Calculated properties

| compound | space group | case | method | remark | result |
|---|---|---|---|---|---|
| thermal ALD of IrAl on Al/Ir-terminated IrAl(110) from Ir(acac)(CO)2, then AlCl3, then H2 | - | doses: 10 Pa for 2 s then 100 Pa for 10 s then 100 Pa for 10 s, with 5 s purges, acac: acetylacetonate | a mean-field microkinetic model on optB88-vdW//rev-vdW-DF2 (worse than guessing on published processes) | this model missed its lab check; growth from the precursor alone may be false; the model has no sink for the precursor's carbon, so any that stays limits growth; self-limited growth, with solid Al2O3 favoured | net growth per cycle (GPC) of Al at 400 °C 0.59 atoms/nm²; net growth per cycle (GPC) of Ir at 400 °C 0.70 atoms/nm² |
| gaseous Si(nPr)⁻ | - | triplet, anion of: propylsilicon | ωB97X-D3(BJ) | - | q_Hirshfeld(Si) -0.59 e; Hirshfeld charge on the propyl ligand -0.41 e; net Hirshfeld spin population at the Si site 1.72; Hirshfeld spin population on the propyl ligand 0.29 |
| InGaZnO4 | P2/m | Se on O's site, Ga and Zn ordered in rows, charge +3, spin 1/2, on the O site with 1 Ga and 3 In at a mean 2.15 Å, about C1 symmetry, nucleus: In with 6 O at 2.15 to 2.27 Å, 3.2 Å from the atom with the most spin | HSE06 | this charge is never the stable one; the isotropic part lacks core polarization | A_iso(¹¹⁵In) -51.8 MHz; ¹¹⁵In dipolar hyperfine coupling T (A∥ = A_iso + 2T) -1.62 MHz |
| perovskite compound SrZrO₃ | - | (001) thin film at a biaxial misfit strain of +2%, Pnma symmetry | DD-PBE0 on r²SCAN+rVV10 geometries | not checked against measurements | calculated electronic band gap 5.7 eV |
| non-crystalline In-Zn oxide of metal composition In:Zn = 1:5 | - | O atom (bonded to 2 In and 2 Zn; 3.26 Å from the defect) at interstitial H (charge -1; as a hydroxyl; nearest metals Zn at 2.3 Å, Zn at 2.4 Å, Zn at 2.4 Å, Zn at 2.5 Å and In at 2.8 Å) | LAK on r²SCAN geometries | such values missed their lab check; a learned potential made the glass; it may ionize in a larger cell; metals trap two of the electrons, and in HSE06 such forms are almost never as stable as charge +1 | oxygen-17 quadrupolar coupling C_Q 2.95 MHz |
| one Fe atom on defect-free freestanding single-layer 1T-ZrS₂ | - | relaxed adsorption geometry | r²SCAN+rVV10 | - | net Bader charge of Fe 0.64 e; Hirshfeld moment on Fe 2.65 μ_B; total spin moment M_tot 2 μ_B; nearest-neighbour Fe–S distance 2.22 Å; nearest-neighbour Fe–Zr distance 2.88 Å |
| amorphous InGaZnO_x (In/Ga/Zn molar ratio 3/1/1) | - | In atom (bonded to 4 O and 1 H; to 5 O without the defect; 1.79 Å from the defect) at an O vacancy holding two H (charge 0; as two H on metals; the missing O was bonded to 2 In and 2 Zn; nearest metals Zn at 1.9 Å, In at 2.2 Å, Zn at 2.5 Å, In at 2.5 Å and Zn at 3.0 Å) | HSE06 on r²SCAN geometries | such values missed their lab check, which had only other elements; a learned potential made the glass | ¹¹⁵In C_Q 310 MHz |
| the gas-phase dissociative ionization e⁻ + Mn(MeCp)(CO)2 → Mn(MeCp)(CO)⁺ + CO + 2 e⁻ | - | - | B2GP-PLYP-D3(BJ)//ωB97X-D3(BJ) | not checked against measurements; a ground state's spin is unsure; spin-contaminated | thermochemical threshold Eth(0 K) 7.47 eV |
| V_O–H complex near the a-HfO₂/a-In₃GaZn₂O₈ interface | - | depth in a-In₃GaZn₂O₈ = 6.4 Å, relative to interface 1 | TASK | one site in one model; shallow levels aren't counted; the passivant doesn't stay bonded at the defect; a nearby site is lower; a lower state of another sort isn't counted | lowest-formation-energy charge state with the Fermi level at the valence band edge of amorphous In₃GaZn₂O₈ 3 e; stable defect charge for the Fermi level at the bottom of the conduction band of amorphous In₃GaZn₂O₈ 1 e |
| otherwise pristine 2×1-reconstructed silicon (001) surface | - | band of the bend of GeH bonded to three Si (2 modes per cell) at the reacting site before the step Cl* + H* → HCl(g) (at neighbouring atoms of two dimers in one row (Ge-Cl and Ge-H)), 2.4 nm² surface cell | r²SCAN+rVV10 | - | minimum harmonic wavenumber among the band's modes 542 cm⁻¹; harmonic vibrational frequency of the band's highest mode 557 cm⁻¹ |
| amorphous SiO₂ surface bearing 4.1 OH groups per nm² | - | tetrakis(dimethylamido)zirconium adsorbed on a full inhibitor layer of acetic acid (bound by AcOH + OH* → C2H3O2* + H2O; 3.4 per nm²), less one molecule per cell,, surface cell area 1.45 nm² | HSE06-D3(BJ)//r²SCAN+rVV10 | not checked against measurements; one patch of a glass that a learned potential made; the slab has a lower form | non-dissociative adsorption energy (negative if bound) -0.91 eV |
| YNiGe₃ | Cmmm, no. 65 | r2SCAN cell and atomic positions, with b > c > a | HSE06 + Boltzmann transport with a constant relaxation time | the same calculation in r2SCAN missed its lab check on Hall coefficients for a constant mean free path; a component's sign depends on the scattering that is assumed; so anisotropic that a polycrystal's value can lie far from the mean | ordinary RH (B ∥ a, B → 0, 295 K) 2.07 ×10⁻¹⁰ m³/C; initial slope dρ_H/dB of the ordinary Hall resistivity for B ∥ b at 295 K (negative if electron-like) 2.54 ×10⁻¹⁰ m³/C; RH (ordinary, B → 0, B ∥ c, T = 295 K, negative if electron-like) 0.388 ×10⁻¹⁰ m³/C; direction-averaged ordinary low-field Hall coefficient RH at 295 K (negative for electrons) 1.67 ×10⁻¹⁰ m³/C |
| removal of one neutral SiH₃ fragment from the free Co(SiH₃)(CO)₂⁻ ion to leave Co(CO)₂⁻ | - | - | ωB97M-V//ωB97X-D3(BJ) | not checked against measurements; a ground state's spin is unsure; spin-contaminated | dissociation energy (T = 0 K) 3.04 eV |
| MeCHO adsorbed on W(110), with half a layer of O in threefold hollows (2×1) | - | coverage 0.88 per nm², intact | r²SCAN+rVV10 | not checked against measurements | adsorption energy (negative if bound) -1.76 eV |
| Sr₂HfO₄ (Ruddlesden-Popper) | - | (001)-oriented film, -2% in-plane biaxial strain, Pbca phase | r²SCAN+rVV10 | not checked against measurements | calculated electronic band gap 4.8 eV |
| Hf₂Si | I4/mcm, no. 140 | random substitution of silicon by hafnium, 19% of Si sites, equivalent to 6.2 per 100 total lattice sites, no thermal vibrations, isotropic average | LDA + Kubo-Greenwood on PBEsol geometries | not checked against measurements | residual resistivity ρ0 182 μΩ cm; specific residual resistivity of the defects ρ0/c 29 μΩ cm per % of sites |
| the (11-22) twin boundary in WC-type MoP | - | - | LAK + Landauer transport | the same calculation in r2SCAN missed its lab check on pure metals' clean boundaries | resistance-area product 2.17 fΩ m²; ⟨R⟩, average electron reflection probability 59.7 %; Landauer–Büttiker conductance per unit area 0.2749 ×10¹⁵ S/m² |
| monoclinic (P21/c) ZrO2 with La on 6.25% of the cation sites and Nb on 6.25% of the cation sites | - | clamped to the polar phase's (001) plane at -2% biaxial strain, in its own lowest orientation, one quasi-random Zr28La2Nb2O64 cell | PBEsol | not checked against measurements | mean static dielectric constant at fixed strain 21.6; clamped static out-of-plane κ for the long axis along the film normal and the 2-fold axis in the film plane 17.7; mean optical dielectric constant 5.40; ε_min^S (static, smallest principal value) 17.6; intermediate principal value of the clamped static dielectric tensor 22.5; largest principal low-frequency dielectric constant, clamped (fixed strain) 24.9 |
| gas-phase DEA channel P(NH₂)₂ + e⁻ → P(NH₂) + NH₂⁻ | - | - | ωB97M-V//ωB97X-D3(BJ) | not checked against measurements; a ground state's spin is unsure | thermochemical threshold Eth(0 K) 2.72 eV |
| m-ZrO₂(1̄11), clean surface | - | etch step CF4(g) → CF3 (on 1 O) + F (on 1 Zr) (CF4 breaking its C-F bond), 1.33 nm² supercell | HSE06-D3(BJ)//r²SCAN+rVV10 | not checked against measurements | intrinsic activation energy (relative to the adsorbed reactant) 2.32 eV; apparent activation barrier relative to the separated reactants 2.04 eV; reverse reaction barrier 4.11 eV; effective barrier, defined as the largest rise from any state to a later state 2.32 eV |
| clean Cu(111) | - | (cyclopentadienyl)tris(dimethylamido)hafnium adsorbed on a full inhibitor layer of acetic acid (bound by AcOH → C2H3O2* + ½ H2; 6.7 per nm²), less one molecule per cell,, supercell area 1.48 nm², p_gas = 10 Pa | transition-state theory on rev-vdW-DF2//r²SCAN+rVV10 | not checked against measurements; with estimated vibrations | log10(θ) at adsorption-desorption equilibrium for the intact molecule, 250 °C, reactions ignored -11.4 |
| organosilicate glass (SiCOH) with two methyl groups to three Si (modelled as Si27C18O45H54) | - | reaction Si-O + HF → Si-F + H-O of one molecule with one Si-O bond, at one 1.64 Å bond picked for a low product, with the attacked Si bonded to 3 O and 1 C, and the leaving O to 2 Si at an angle of 134° to the bond | PBE0-D3(BJ) on r²SCAN+rVV10 geometries | the glass is a bond-switching model | calculated Γ-point band gap of the cell before the molecule is introduced 7.97 eV; calculated band gap Eg of the simulation cell (Γ point, pre-reactive complex) 7.88 eV; calculated supercell bandgap at the Γ point in the transition state 7.89 eV; calculated product-state energy gap of the cell at the Gamma point 8.00 eV |
| gas-phase dissociation CH2tBu → CH3C(CH)(CH3)2 + H | - | parent molecule: neopentyl radical | ωB97M-V//ωB97X-D3(BJ) | not checked against measurements; a ground state's spin is unsure | 0 K bond dissociation energy 4.62 eV |
| single gas-phase pair of neutral Zn and Cs atoms | - | unrestricted formalism, lowest electronic state obtained | scalar-relativistic r²SCAN | - | number of unpaired electrons (nα − nβ) at r = 0.3 Å 1; number of unpaired electrons (nα − nβ) at r = 0.35 Å 1; number of unpaired electrons (nα − nβ) at r = 0.4 Å 1; number of unpaired electrons (nα − nβ) at r = 0.45 Å 5; number of unpaired electrons (nα − nβ) at r = 0.5 Å 3; number of unpaired electrons (nα − nβ) at r = 0.6 Å 3 |
| bare RuAl(110) | - | C atom (bonded to 2 H, N and C; C-N 1.43 Å, C-C 1.51 Å) of intact adsorbed SiH3(NEt2), coverage 1.00 per nm² | RPBE ΔSCF on r²SCAN+rVV10 geometries | not checked against measurements; at best metastable, as a reacted form is lower | core-level C 1s binding-energy shift (relative to C bonded to 2 H, N and C in gaseous SiH3(NEt2), after adding the adsorbate-free surface's work function) -1.40 eV |
| wurtzite Al0.75Sc0.25N with Mg on 4.17% of the cation sites and O on 4.17% of the anion sites | - | stress-free, one quasi-random Al34Sc12Mg2N46O2 cell, uniform polarization reversal through the layered hexagonal structure | r2SCAN | the same calculation in r2SCAN+rVV10 missed its lab check; real films switch at far lower fields | forward-switching intrinsic Ec, from the steepest gradient of the energy–polarization path 17.6 MV/cm; intrinsic Ec from the steepest slope of the path (backward) 16.9 MV/cm |
| gas-phase reaction HfF3 → HfF2 + F | - | - | r²SCAN-D4//PBE0-D3(BJ) | not checked against measurements | bond-breaking enthalpy at 298 K 673.1 kJ/mol |
| short-circuited Mo(110)/wurtzite Al₀.₆₇Sc₀.₃₃N(0001)/Mo(110) capacitor | - | 8 cation planes thick, ordered alloy with zigzag chains of the rarer cation, bcc Mo strained to fit the film, abrupt single-domain model, planes counted from the interface that the polarization points away from | r²SCAN+rVV10 | not checked against measurements | polar cation–anion off-centring along the film normal in cation layer 1 0.54 Å; polar cation–anion off-centring along the film normal in cation layer 2 0.51 Å; polar cation–anion off-centring along the film normal in cation layer 3 0.52 Å; polar cation–anion off-centring along the film normal in cation layer 4 0.52 Å; polar cation–anion off-centring along the film normal in cation layer 5 0.52 Å; polar cation–anion off-centring along the film normal in cation layer 6 0.52 Å |
| InGaZnO₄:Ti (R3m, 25% substitution on the In site, [Ti] = 3.1×10²¹ cm⁻³) | - | Ga and Zn on separate crystal planes, periodically arranged neutral dopants, cell fixed to the undoped r2SCAN one, spin-orbit interaction omitted | r2SCAN | not checked against measurements; dopant states pin the Fermi level, so the carrier count is an estimate | rms electron–impurity matrix element times supercell volume at momentum transfer 1.12 Å⁻¹, 2.69 eV from the band edge 40 eV Å³ |
| gaseous RuO(C2H5)Cp(CO) | - | - | PBE0-D3(BJ)//ωB97X-D3(BJ) | the singlet is spin-contaminated, so the true gap may be twice this | ΔE(triplet → singlet) 10.4 kJ/mol |
| ScF3(100) at its fivefold site | - | reaction Sc* + 3 F* + 2 Ga(NMe2)3(g) → Sc vacancy + ScF(NMe2)2(g) + 2 GaF(NMe2)2(g) at a top Sc atom (originally bonded to 5 F), 1.62 nm² cell | r²SCAN+rVV10 | this method missed its lab check on which materials etch; the vacancy's form may be peculiar to r2SCAN+rVV10 | overall energy of reaction per atom etched 6.55 eV |
| Cu on Ni's site in amorphous Ni50Zr50 | - | mean over sites | PBEsol on r²SCAN geometries | not checked against measurements; a learned potential made the glass; only 1 site gave a value; sites were chosen for an easy hop of the host's atom | impurity–vacancy binding energy with a neighboring V_Ni (positive values mean attraction) -0.02 eV; vacancy-mediated migration barrier into an adjacent Ni vacancy 0.55 eV |